DFT results

## Li3AgCu2P2S8 (C2)
PBEsol+D3(BJ) results
remark: doubtful: it includes the strain energy of another functional's geometry
excess enthalpy over a mechanical mixture of Aem2 Ag2CuPS4 and Aem2 Li2CuPS4: -2.121 meV per atom